Calculated properties

wurtzite Al0.75Sc0.25N with Y on 16.7% of the cation sites, (0001) film at +2% biaxial strain, one quasi-random Al28Sc12Y8N48 cell by r2SCAN+rVV10 (remark: this method missed its lab check) -> piezoelectric coupling coefficient kt^2 28.5 %
a free-standing (001) film of 6 cation layers cut from polar orthorhombic (Pca21) HfO2, polar axis c, 1×2 cell, with 2 × (OH⁻ added on the positive face and H⁺ added on the negative face) per 52 Å² cell by r2SCAN+rVV10 (remark: not checked against measurements; sensitive to the arrangement of H; the k-mesh can miss a band edge) -> electron affinity of the P+ face measured from the bulk EC 1.87 eV, electron affinity (EA) based on the bulk conduction band edge, on the face with negative polarisation charge 0.79 eV
TiN(100) (clean surface), inhibitor layer of acetic acid (bound by AcOH → C2H3O2* + ½ H2), surface cell area 1.78 nm² by RPBE//r2SCAN+rVV10 (remark: r2SCAN+rVV10 missed its lab check on layers' densities and losses) -> mean reaction energy of the molecules added between 3.9 and 4.5 per nm² -1.25 eV, mean reaction energy of the molecules added between 4.5 and 5 per nm² -1.02 eV, mean reaction energy of the molecules added between 5 and 5.6 per nm² -1.20 eV, mean reaction energy of the molecules added between 5.6 and 6.2 per nm² 2.23 eV
vitreous HfSiO4, reaction Hf-O + H2 → Hf-H + H-O of one molecule with one Hf-O bond, one scissile bond of 2.1 Å selected for a low-lying transition state, with 5 O around the target Hf and 3 Hf around the leaving O, whose other bonds are at 97° and 108° to it by r2SCAN+rVV10 (remark: a learned potential made the glass; the attacked bond doesn't fully break) -> ZPE correction to ΔE_rxn (relative to the separated gas molecule and glass) 0.21 eV